Simulation summary

Compound  Symmetry  System  Functional  Result
TaHfN  P3m1, trigonal  -  r2SCAN  net spin moment 0.00 μ_B/atom
LiSb3O8  P21/c  -  r2SCAN  bulk modulus B 140 GPa
mu-Fe7W6  -  -  r2SCAN  V/N 13.2 Å^3/atom
Bi2ScS4Br  C2/m  (10-1) surface  r²SCAN+rVV10  specific surface energy 0.26 J/m^2